First-principles data

According to r²SCAN+rVV10, the reaction B(C2H5)2* → BC2H5* + H* + C2H4(g) (β-hydride elimination; the group's β H atom goes to a surface Si atom that is two bonds from its site) at the two atoms of one dimer (Si-B(C2H5)2 and Si-H) on otherwise clean Si(001)-(2×1) surface (periodic surface cell, 2.36 nm²) (remark: not checked against measurements; the path was followed in a higher electronic state; the saddle covers only part of the step) has an activation barrier of 1.59 eV, a reverse barrier (from the adsorbed products) of 0.92 eV and an overall barrier (largest rise from any state to a later one, desorption included) of 2.27 eV.
At the ωB97M-V//r²SCAN+rVV10 with a CCSD(T) cluster correction level, the reaction O-H* + GaEt3 → O-GaEt2* + C2H6 (first ligand exchange) on hydroxylated α-cristobalite SiO2(101) with 4.9 single silanols per nm² (periodic surface cell, 1.63 nm²) (remark: r2SCAN+rVV10 missed its lab check on barriers) shows an activation barrier (from the adsorbed state) of 0.91 eV, a transition-state energy (relative to the separated reactants) of -0.10 eV, a reverse barrier (from the adsorbed products) of 1.79 eV and an overall barrier (largest rise from any state to a later one, desorption included) of 0.91 eV.
At the HSE06-D3(BJ)//r²SCAN+rVV10 with a ωB97M-V cluster correction level, the reaction CH3* + H* → CH4(g) (recombinative desorption) at neighbouring atoms of two dimers in one row (Ge-CH3 and Ge-H) on Si(001)-(2×1) with all other surface sites capped by H (periodic surface cell, 2.36 nm²) (remark: r2SCAN+rVV10 missed its lab check on barriers; a state with two lone dangling bonds may have a lower, spin-polarized form) shows an activation barrier (from the start of the path) of 2.89 eV.
At the rev-vdW-DF2//r²SCAN+rVV10 level, the reaction GeH4 → GeH3* + H* on H-capped germanium (100)-(2×1) surface, one H on each atom of the dimers (simulation cell cross-section 1.28 nm²) (remark: r2SCAN+rVV10 missed its lab check on barriers) shows an activation barrier (from the adsorbed state) of 1.68 eV and a transition-state energy (relative to the separated reactants) of 1.49 eV.
According to ωB97M-V//r²SCAN+rVV10 with a CCSD(T) cluster correction, the reaction N-H* + AlCl3 → N-AlCl2* + HCl (first ligand exchange) on β-Si3N4(0001), surface coverage 6.0 NH2 nm⁻² and 6.0 NH nm⁻² (periodic surface cell, 1.50 nm²) (remark: r2SCAN+rVV10 missed its lab check on barriers; the saddle may be that of another motion) has an activation barrier (from the adsorbed state) of 1.42 eV, a transition-state energy (relative to the separated reactants) of -0.95 eV, a reverse barrier (from an intermediate) of 0.21 eV and an overall barrier (largest rise from any state to a later one, desorption included) of 1.75 eV.
According to r²SCAN+rVV10, the reaction OH* + EtOH → OEt* + H2O (EtOH = ethanol) on amorphous Al2O3 surface bearing 7.2 OH groups per nm² (simulation cell cross-section 1.11 nm²) (remark: this method missed its lab check on barriers; one patch of a glass that a learned potential made; the slab has a lower form) has an activation barrier (from the adsorbed state) of 0.96 eV and a transition-state energy (relative to the separated reactants) of -0.21 eV.